Computed values

| crystal | space group | system | functional | remark | formation energy per atom [eV per atom] |
|---|---|---|---|---|---|
| Hf$_5$S$_5$Se$_3$Te$_2$ | Cm | - | DFT (LDA) | doubtful: it includes the strain energy of another functional's geometry | -1.46 |
| GaBi$_2$ | I4/mmm | - | r2SCAN+SOC | doubtful: it includes the strain energy of another functional's geometry | 0.20 |
| Sc$_4$AsSe$_4$ | I4/m | - | DFT-r2SCAN | - | -1.83 |
| Al$_3$B$_3$N$_3$Sb$_2$P | P31m | - | DFT (LDA) | doubtful: it includes the strain energy of another functional's geometry | -0.53 |
| Ra$_2$NaAg$_3$Si$_2$S$_8$ | P2 | - | PET-MAD-S 1.6 (machine-learned potential) | - | -1.18 |
| Ta$_3$WSe$_8$ | Cm | two-dimensional crystal, 1L | rVV10 | - | -0.56 |
| ordered KScTe0.5Se0.5S | Cm | - | DFT-r2SCAN | - | -1.83 |
| CoPtNi$_2$SiGe | Imm2 | - | DFT-r2SCAN | - | -0.33 |